Simulation summary

Q: What does HISS give for an unsaturated bond on a Si atom bonded to three other Si atoms, close to the interface of HfSiO4 on Si(001) (0.6 Å into the Si from interface 1, the upper (001) face of Si against HfSiO4, total charge 0, reaction: Si• + H2O → Si-OH + H) (remark: one path at one site in one model; the released atom ends up bonded, not free; an end point may not be fully relaxed; the path dips below its end; the products have a lower arrangement; not checked against measurements)?
A: The energy of the final state relative to the neutral dangling bond alone and H2O in the gas is 0.21 eV.

Task: estimate the HISS result for a threefold-coordinated In atom (two P neighbors, one O neighbor, one dangling bond) near the Al2O3/In-terminated InP(001) interface (0.4 Å into the InP from interface 2, the lower cation-terminated (001) face of InP against Al2O3, total charge 0, reaction: In• + H2O → In-OH + H) (remark: one path at one site in one model; the released atom ends up bonded, not free; the products have a lower arrangement; not checked against measurements).
Answer: energy of the final state relative to the neutral dangling bond alone and H2O in the gas 0.57 eV

Task: estimate the r²SCAN result for the •Si≡C3 defect near the Al2O3/4H-SiC(0001) interface (0.8 Å into the 4H-SiC from interface 1, the Si face, (0001), of 4H-SiC against Al2O3, total charge 0, reaction: Si• + H2O → Si-OH + H) (remark: one path at one site in one model; an end point may not be fully relaxed; the path dips below its end; not checked against measurements).
Answer: energy of the final state relative to the neutral dangling bond alone and H2O in the gas -0.66 eV

Task: estimate the HSE06 result for a N3≡Ga• dangling bond near the Si3N4/Al0.25Ga0.75N polar-face interfaces (0.6 Å into the Al0.25Ga0.75N from interface 1, the metal face, (0001), of Al0.25Ga0.75N against Si3N4, total charge 0, reaction: Ga• + H2O → Ga-OH + H) (remark: one path at one site in one model; the bonds that change differ from those named; the products have a lower arrangement; not checked against measurements).
Answer: energy of the final state relative to the neutral dangling bond alone and H2O in the gas 0.08 eV

Q: What does HISS give for a Ga dangling bond (two As and one O neighbours) near the interface of Al2O3 on Ga-terminated GaAs(001) (0.8 Å into the GaAs from interface 1, the upper cation-terminated (001) face of GaAs against Al2O3, total charge 0, reaction: Ga• + H2O → Ga-OH + H) (remark: one path at one site in one model; the released atom ends up bonded, not free; an end point may not be fully relaxed; the products have a lower arrangement; not checked against measurements)?
A: The energy of the final state relative to the neutral dangling bond alone and H2O in the gas is 0.09 eV.

Task: estimate the LC-ωPBE result for a Si dangling bond (backed by two O and one Si) near the interface of SiO2 on Si(110) (1.4 Å into the amorphous SiO2 from interface 1, total charge 0, reaction: Si• + H2O → Si-OH + H) (remark: one path at one site in one model; the released atom ends up bonded, not free; an end point may not be fully relaxed; not checked against measurements).
Answer: energy of the final state relative to the neutral dangling bond alone and H2O in the gas -0.57 eV

Task: estimate the HSE06 result for a Ge dangling bond (backed by two Ge and one O) near the interface of Al2O3 on Ge(001) (0.3 Å into the Ge from interface 2, the lower (001) face of Ge against Al2O3, total charge 0, reaction: Ge• + H2O → Ge-OH + H) (remark: one path at one site in one model; the bonds that change differ from those named; the released atom ends up bonded, not free; not checked against measurements).
Answer: energy of the final state relative to the neutral dangling bond alone and H2O in the gas 0.27 eV

Task: estimate the r²SCAN result for Si dangling bond back-bonded to two N and one O near the Si4O5N2/Si(001) interface (1.9 Å into the amorphous Si4O5N2 from interface 1, total charge 0, reaction: Si• + H2O → Si-OH + H) (remark: one path at one site in one model; an end point may not be fully relaxed; not checked against measurements).
Answer: energy of the final state relative to the neutral dangling bond alone and H2O in the gas -0.46 eV